First-principles data

Task: estimate the LDA result for intermetallic LiCaBi in #186.
Answer: calculated energy gap 1.08 eV

Task: estimate the RS-DDH result for Ba6ZrTe3Se5 in Fmm2.
Answer: calculated energy gap 2.67 eV

Q: What does CAM-B3LYP give for zircon-type YVO4?
A: The calculated energy gap is 7.56 eV.
In the lab, it shows an optical gap of 4.0 eV (absorption edge, approximate).

Q: What does DD-RSH-CAM give for RbKSb2S4 in C2 (-0.8% biaxial strain in the (001) plane)?
A: The calculated energy gap is 3.01 eV.

Task: estimate the HSE06 result for Ga3BP4 in #115 (ε_biax = +0.75% in the (001) plane).
Answer: calculated energy gap 1.36 eV

Q: What does DD-RSH-CAM give for Sr2CaSSe2 in #15?
A: The calculated energy gap is 3.82 eV.

Task: estimate the HSE06+D3(BJ) result for Zr3S3SeTe2 in Cm (-3% biaxial strain in the (001) plane).
Answer: calculated energy gap 0.59 eV

Task: estimate the HSE06 result for intermetallic RuAl5 in #164.
Answer: calculated energy gap 0.00 eV

Task: estimate the HSE06 result for the tin silicide SnSi3 in #63.
Answer: calculated energy gap 0.82 eV

Task: estimate the PBEsol result for La2C in P-3m1 (on the lattice of Y2C).
Answer: calculated energy gap 0.00 eV

Task: estimate the TASK result for Mg3ZnSi2O8 in #8 (ε_[001] = +3%, uniaxial).
Answer: calculated energy gap 5.52 eV

Task: estimate the vdW-DF2 result for Ba2CuO2F2 in I4/mmm.
Answer: calculated energy gap 0.00 eV

Q: What does HSE06+D3(BJ) give for Hf2Sn2Te5S3 in P1?
A: The calculated energy gap is 0.27 eV.

Task: estimate the r²SCAN+D3(BJ)-ATM result for CdSnPAs in I212121 (-1% biaxial strain in the (100) plane).
Answer: calculated energy gap 0.43 eV

Task: estimate the HSE06 result for intermetallic Ru3AuAl4 in #47.
Answer: calculated energy gap 0.00 eV

Task: estimate the HISS result for the iron aluminum vanadium silicide Fe6Al3VSi2 in #65 (ε_[001] = -0.8%, uniaxial).
Answer: calculated energy gap 0.00 eV

Q: What does HSE06 give for Ba2STe in #166?
A: The calculated energy gap is 2.38 eV.

Task: estimate the LDA result for B3 ZnO (ε_biax = +0.8% in the (110) plane).
Answer: calculated energy gap 0.58 eV
Measurements on unstrained ZnO (zinc blende, F-43m) find a band gap of 3.27 eV.

Task: estimate the HSE06 result for W2Nb2CN in P3m1.
Answer: calculated energy gap 0.00 eV

Task: estimate the LDA result for intermetallic ZrIrAuZn in #119.
Answer: calculated energy gap 0.00 eV

Task: estimate the HISS+SOC result for Sc2IrAg in P4/mmm.
Answer: calculated energy gap 0.00 eV

Task: estimate the TPSS result for the magnesium zinc oxide MgZnO2 in #59 (ε_biax = +0.75% in the (100) plane).
Answer: calculated energy gap 2.42 eV
Experimentally, Mg0.5Zn0.5O (alloy) has a band gap of 4.5 eV (film).

Task: estimate the PBEsol result for Ti4AlGeN2 in #187.
Answer: calculated energy gap 0.00 eV

Q: What does HISS give for Li2RaSiS4 in #121?
A: The calculated energy gap is 4.24 eV.